DFT results

We ran PBEsol on a single O adatom on V(110) and found that its minimum adatom–V distance in the ground-state adsorption geometry is 1.87 Å, its elevation above the unadsorbed surface's outermost atom at the energetically lowest site is 1.12 Å, its atoms-in-molecules (AIM) charge at the lowest-energy site is -1.15 e and its size of the adatom's Hirshfeld spin moment at its lowest-energy binding site is 0.00 μ_B.